DFT results

crystal	method	remark	distance to the nearest Si atom (at its lowest site) [Å]	height above the clean surface's outermost atom (at its lowest site) [Å]	Bader charge (at its lowest site) [e]	magnitude of its Hirshfeld spin moment (at its lowest site) [μB]
isolated Re atom on pristine Pnma-NiSi(010) (b < a, c)	r2SCAN+rVV10	probably depends on the cell's size; the thin slab distorts; the surface is metastable, as it has a lower form	2.31	0.54	-0.79	0.00